{"compound": "amorphous In-Ga-Zn-O (In:Ga:Zn = 1:3:6)", "system": "O atom (of a hydroxyl; neighbours Ga at 1.91 Å (which has 5 O), In at 2.23 Å (6 O), Zn at 2.24 Å (6 O); H at 0.994 Å; 0.99 Å from the defect) at interstitial H (charge +1; as a hydroxyl; nearest metals Ga at 2.3 Å, Zn at 2.5 Å, In at 2.6 Å, In at 2.9 Å and Ga at 2.9 Å), 1 eV broadening, energy scale calibrated to ZnO's measured peak", "method": "LAK with a full core hole on r2SCAN geometries", "remark": "such values missed their lab check; a learned potential made the glass", "E_onset (O K-edge, σ = 0.25 Mb) [eV]": 533.77, "center of gravity of the O K-edge absorption from 528 to 548 eV [eV]": 539.82, "O K-edge XAS peak position (1st of 2 peaks) [eV]": 537.2, "O K-edge XAS peak position (peak 2 of 2) [eV]": 539.1}
{"compound": "amorphous InGaZnO4 (cooled at 3 K/ps)", "system": "24 In atoms, defect-free, quenched sample 7", "method": "LAK on r2SCAN geometries", "remark": "such values missed their lab check, which had only other elements; a learned potential made the glass", "mean absolute ¹¹⁵In NQCC (C_Q) over all In nuclei [MHz]": 179, "magnitude of the ¹¹⁵In quadrupole coupling constant C_Q averaged over the 9 atoms with 5 O nearest neighbors [MHz]": 167, "magnitude of the ¹¹⁵In quadrupole coupling constant C_Q averaged over the 13 atoms with 6 O nearest neighbors [MHz]": 181}
{"compound": "dried amorphous SiO2 substrate with exposed, strained silicon sites and 1.4 × 10¹⁴ free OH groups per cm²", "system": "surface O atom (bonded to 3 Si; 3.6 Å below the adsorbate-free surface's top heavy atom) beside intact adsorbed BF3, coverage 0.69 per nm²", "method": "HSE06 ΔSCF on r2SCAN+rVV10 geometries", "remark": "its lab check passed, but had no case like this; one small patch, and a learned potential made the glass; the surface is metastable, as it has a lower form; at best metastable, as a reacted form is lower", "O 1s BE (vs. E_vac of the adsorbate-free surface, one-point calibration to experiment) [eV]": 539.38, "O 1s binding energy shift relative to the substrate peak [eV]": 1.22}
{"compound": "fluorinated wurtzite ZnO(10-10), with 11.9 F per nm²", "system": "surface F atom (bonded to 3 Zn; 1.9 Å below the surface's top heavy atom; one of 4 alike)", "method": "HSE06 ΔSCF on r2SCAN+rVV10 geometries", "remark": "its lab check passed, but had no case like this; the surface is metastable, as it has a lower form", "vacuum-referenced F 1s core-level binding energy calibrated against one experimental peak [eV]": 692.01}
{"compound": "β-ZrF4(100) with one added ZrF4 unit", "system": "reaction Zr* + 4 F* → ZrF4(g) at the added Zr atom (originally bonded to 6 F), 1.54 nm² cell", "method": "r2SCAN+rVV10", "remark": "not checked against measurements", "desorption energy (E_des) of the etch product [eV]": 2.04}
{"compound": "CH2CHCC/β-Mo2N(001) (mixed Mo/N termination)", "method": "r2SCAN+rVV10//rev-vdW-DF2", "remark": "the same calculation in rev-vdW-DF2 missed its lab check; the program warned about an electronic state", "E_f (vs. CH4(g), H2(g)) [eV]": 4.11}
{"compound": "amorphous In-Ga-Zn-O (In:Ga:Zn = 1:3:2)", "system": "Ga atom (bonded to 4 O; 2.66 Å from the defect) at an O vacancy holding one H (charge +1; as H on metal; the missing O was bonded to 1 In, 1 Ga and 1 Zn; nearest metals Zn at 1.8 Å, In at 2.2 Å, Ga at 2.7 Å, Zn at 3.3 Å and Zn at 3.7 Å)", "method": "LAK on r2SCAN geometries", "remark": "such values missed their lab check; a learned potential made the glass", "⁷¹Ga QCC (C_Q) [MHz]": 18.8}
{"compound": "the aqueous conversion of [Ba(H2O)9]²⁺ (capped square antiprismatic, singlet) to [Ba(H2O)7]²⁺ (capped trigonal prismatic, singlet)", "system": "balanced by liquid water", "method": "r2SCAN-D4/SMD//B3LYP-D4 with no outer waters", "remark": "not checked against measurements", "standard Gibbs energy difference (products − reactants) at 25 °C [kJ mol⁻¹]": 4.3}